| crystal | system | method | remark | shift in the slab cell's dipole moment caused by adsorption (positive end towards vacuum counted as positive) [e Å] | vibrational zero-point term in the adsorption energy [eV] | harmonic ΔS of adsorption at 250 °C and 1 bar [J/(mol K)] |
|---|---|---|---|---|---|---|
| a-SiO2 (4.1 OH/nm²) | C6H6 adsorbed, cell footprint 1.45 nm² | r2SCAN+rVV10 | one patch of a glass that a learned potential made; the slab has a lower form | -0.01 | 0.02 | -132 |